{"formula": "(111) face of bare copper", "case": "ordered monolayer of the thiol C10H5F17S (R-SH → RS* + ½ H2, R = 1H,1H,2H,2H-perfluorodecyl), 3.64 molecules per nm², 2 per cell", "xc": "rev-vdW-DF2", "remark": "this kind of calculation missed its lab check; without the metal adatoms that real thiolates bind; such changes were mostly too negative", "ΔWF upon coating [eV]": 0.18}